Computed values

With GGA-PBEsol, we obtain for AgIn2PSe2 in I-4m2 (-0.5% biaxial strain in the (001) plane) (remark: without LO-TO splitting) a highest-frequency Γ mode without LO–TO splitting of 309 cm⁻¹.
With HSE, we obtain for Y2Ru2Zn in Immm (+2.4% shear strain between [010] and [100]) (remark: without LO-TO splitting) a highest-frequency Γ mode without LO–TO splitting of 208 cm⁻¹.